DFT results

| compound | space group | system | experimental value | functional | remark | static dielectric constant |
|---|---|---|---|---|---|---|
| tetragonal Ti2PdPtGe2 | #115 | - | - | PBEsol | doubtful | 25.1 |
| orthorhombic BeZn3SeTeS2 | #25 | - | - | r²SCAN+D3(BJ) | - | 9.2 |
| rhombohedral KScIn2Br6 | #146 | - | - | PBEsol | - | 11.8 |
| rock-salt MgO | - | +1.5% shear strain between [001] and [110] | unstrained MgO (Fm-3m): static permittivity 9.83 (low frequency) | r2SCAN | - | 9.8 |
| SrAl2B2O7 | R32 | - | - | r2SCAN | - | 5.3 |
| K2NiF4-type Ba2ZrO4 | - | -4.5% biaxial strain in the (001) plane, other dimensions held | - | PBEsol | - | 28.6 |
| RbBrF | I4/mmm | - | - | r2SCAN | - | 8.1 |
| orthorhombic LaLu3Te4F4 | #44 | - | - | PBEsol | doubtful | 24.9 |
| monoclinic NaSr2LaSe4 | #10 | -0.5% biaxial strain in the (001) plane | - | r2SCAN | - | 12.8 |
| LiInSi2O6 | C222 | - | - | PBEsol | - | 5.6 |
| tetragonal Cu2AlGaTe4 | #82 | - | - | r²SCAN+D3(BJ) | doubtful | 11.6 |
| trigonal Al2WO6 | #162 | -2.4% biaxial strain in the (0001) plane | - | PBEsol | - | 21.5 |